DFT results

Q: What does r²SCAN+rVV10 give for HfO2, polar orthorhombic Pca21 structure, O sublattice 3.12% vacant with no charge compensation (Hf32O62 simulation cell under stress-free conditions, homogeneous 180° switching through the Pbcm structure with oxygen crossing the metal-atom planes)?
A: The average volume per cation in the transition-state structure is 31.91 Å^3 and the computed energy gap (at the transition state) is 2.07 eV.

Q: What does HISS give for an N dangling bond (backed by two Si) near the interface of nitrided SiO2 on Si0.75Ge0.25(110) strained to Si (0.3 Å into the amorphous SiO2 from interface 2, total charge +1, reaction: N-H + H in a bond of the channel → bare N + H2) (remark: one path at one site in one model; a route with other bond changes is lower; not checked against measurements)?
A: The forward activation energy is 2.72 eV.

Q: What does optB88-vdW//rev-vdW-DF2 give for adsorbed CO on the (10-11) surface of ruthenium (0.93 nm² of surface per periodic cell) (remark: a forced packing, past saturation)?
A: The E_ads per adsorbate at 16.2 nm⁻² (average, negative = bound) is -1.30 eV.

Task: estimate the r²SCAN on r²SCAN+rVV10 geometries result for an O atom (bonded to N, and to Al of the surface) of intact adsorbed Co(CO)3(NO) on bare NiAl(110) surface (θ = 1.08 nm⁻²).
Answer: Bader charge on O in the ground state -0.88 e, atoms-in-molecules (AIM) charge on O with the core vacancy present and its charge counted -0.57 e and Bader electrons gained by the adsorbate upon core-hole creation (overestimates the charge transfer) 0.71

Task: estimate the ωB97M-V//ωB97X-D3(BJ) result for gaseous CrCp (name: (cyclopentadienyl)chromium).
Answer: E(cation, optimized) − E(cation, neutral geometry) -0.15 eV and energy change of the anion on relaxation from the neutral geometry -0.04 eV

Task: estimate the rev-vdW-DF2//r²SCAN+rVV10 result for H2S adsorbed on Si(100)-(2×1), with one OH and one H on each dimer, and every OH on the same side of the row (coverage 0.85 per nm², intact) (remark: not checked against measurements).
Answer: adsorbate binding energy E_b (more negative = stronger binding) -0.42 eV

Task: estimate the HSE06 on r²SCAN+rVV10 geometries result for wurtzite-structure AlN with 25% of its cation sites occupied by Sc (uniform switching path through layered-hexagonal, (0001) film, ε_biax = 0%, one quasirandom Al36Sc12N48 cell) (remark: not checked against measurements).
Answer: energy barrier to polarisation reversal, ΔE_b 280.0 meV per formula unit

Task: estimate the hybrid DFT (HSE06) result for Ni_{i} in 3C-SiC (μ_i = μ_i(pure element) for every species) (remark: a lower state may be missing; a hybrid suits this metal reservoir poorly; not checked against measurements).
Answer: formation energy ΔE_f with the Fermi level at the center of the bandgap 3.48 eV, q minimizing the formation energy E_f(q) at E_F = E_g/2 above the VBM 0.00 e, defect formation energy at the valence band maximum (q = +1) 2.82 eV and defect formation energy at the valence band maximum (q = 0) 3.48 eV

Q: What does DD-PBE0 give for H_i defect in amorphous In-Ga oxide, cation ratio In:Ga = 1:5 (sample-averaged value) (remark: a learned potential made the glass; the activation energy is too high, to judge by measurements)?
A: The long-range migration barrier from the lowest-energy site, charge state +1 is 1.49 eV.

Task: estimate the r²SCAN + Boltzmann transport result for MnP-type RhSi(010) + 1 adsorbed N atom per cell (A = 142 Å² per surface cell) (remark: this method missed its lab check on pure metals).
Answer: degree of diffuse electron scattering, 1 - p (0 when purely specular) 0.865, (ρ_film − ρ_0)·t/2 for a thick film with two identical surfaces, averaged over current directions 172.27 μΩ cm nm, Δρ·d per surface, thick-film limit, I ∥ [100] 295.80 μΩ cm nm, Δρ·d per surface, thick-film limit, I ∥ [001] 49.58 μΩ cm nm, effective diffuse-scattering area per defect 19.0 Å² and Δ(ρt) relative to the clean surface, per defect per nm² 37.75 μΩ cm nm

Q: What does a collision-limit estimate on r²SCAN-D4//PBE0-D3(BJ) give for the gas-phase reaction GeCl3(OH) → GeCl3 + OH (remark: not checked against measurements)?
A: The upper-limit estimate of log10(k_∞ / s⁻¹) at T = 200 °C is -25.0, the upper-limit estimate of log10(k_∞ / s⁻¹) at T = 300 °C is -17.6 and the upper-limit estimate of log10(k_∞ / s⁻¹) at T = 400 °C is -12.4.

Q: What does optB88-vdW//rev-vdW-DF2 give for EtCpH adsorbed on Co/Si-terminated CoSi2(110) (EtCpH: 1-ethylcyclopentadiene) (remark: the same calculation in rev-vdW-DF2 missed its lab check on binding energies)?
A: The harmonic-oscillator adsorption free energy at 10 Pa, 200 °C is -0.07 eV, the harmonic-oscillator adsorption free energy at 10 Pa, 300 °C is 0.25 eV and the harmonic-oscillator adsorption free energy at 10 Pa, 400 °C is 0.58 eV.

Q: What does rev-vdW-DF2//r²SCAN+rVV10 give for tricarbonyl(cycloheptatriene)molybdenum adsorbed on a full inhibitor layer of 3-hexyne (bound by hexyne → C6H9* + ½ H2; 3.3 per nm²), less one molecule per cell, on Mo (110), bare (cell footprint 1.54 nm²) (remark: not checked against measurements)?
A: The molecular adsorption energy (negative if bound) is -0.49 eV.

Q: What does B2GP-PLYP-D3(BJ)//ωB97X-D3(BJ) give for the gas-phase dissociative ionization e⁻ + GeHI2 → GeI2⁺ + H + 2 e⁻ (remark: not checked against measurements)?
A: The 0 K thermochemical limit for the reaction is 10.29 eV.

Task: estimate the r²SCAN+rVV10 result for tetragonal (P42/nmc) HfO2:Al,F with Al at a cation-site fraction of 6.25% and F at an anion-site fraction of 3.12% (unstressed, disorder represented by a single Hf30Al2O62F2 quasirandom cell) (remark: this method missed its lab check; the cell is held, and may deform if free; functionals disagree widely).
Answer: orientationally averaged static dielectric constant, clamped cell 65.1, lowest eigenvalue of the clamped static dielectric tensor 18.3, intermediate principal static dielectric constant at constant strain 70.2 and greatest principal value of the static relative permittivity tensor at zero strain change 106.9

Q: What does DFT (r2SCAN) give for B_{Hf} in monoclinic HfO2 in P21/c, #14 (total spin moment of 1 μB in the 0 charge state and 0 μB in the -1 charge state) (remark: it has rearranged away from the named sites; such values missed their lab check)?
A: The effective phonon frequency ħΩ for charge state 0 in the 0/-1 configuration coordinate diagram is 25 meV, the lattice relaxation energy in charge state -1, starting from the relaxed structure of charge state 0 is 1.24 eV, the Huang–Rhys factor S for relaxation in charge state -1 from the geometry of charge state 0 is 34, the effective phonon frequency ħΩ for charge state -1 in the 0/-1 configuration coordinate diagram is 31 meV and the PL band width W(0 K) for electron capture by the 0 state is 0.58 eV.